Task: estimate the r2SCAN+SOC result for Ga substituting for Nb (4-fold site) in Nb3Si2 in P4/mbm (1 in 18).
Answer: DOS within ~0.4 eV of E_F 0.470 states/eV per atom

Task: estimate the GGA-PBEsol result for ZrAuCu in I4mm.
Answer: bulk elastic modulus 155 GPa

Q: What does TASK give for the (110) face of PtRhMnMg in F-43m, cubic (thickness t = 6.5 Å)?
A: The calculated bandgap energy is 0.00 eV.

Q: What does GGA-PBEsol give for Cd substituting for In in Y2ScInN4 in C2/m (1 in 4)?
A: The substitutional energy is 1.51 eV.